Simulation summary

Calculations on an O atom (bonded to 2 In and 1 Ga at 1.88 to 2.20 Å) in a-InGaZnO₄ (cooling rate 3 K/ps) (defect-free, quenched sample 4) with LAK on r2SCAN geometries (remark: such values missed their lab check; a learned potential made the glass) yield a ¹⁷O quadrupolar coupling constant C_Q of 5.13 MHz.